| crystal | space group | case | method | M_tot(host cell + one Br atom) − M_tot(host cell) [μB] |
|---|---|---|---|---|
| Sr₂Fe₂OSe₂F₂ | No. 139 | Brᵢ | r²SCAN | 1 |
| lead zirconium titanium oxide Pb₂ZrTiO₆ | No. 99 | Brᵢ | r²SCAN | 1 |